We ran DFT (LDA) on hexagonal close-packed aluminium (uniaxial [0001] strain of -1.6%) and found that its computed band gap is 0.0 eV. As measured, unstrained Al (Fm-3m) has a band gap of 0 eV (a metal, no gap).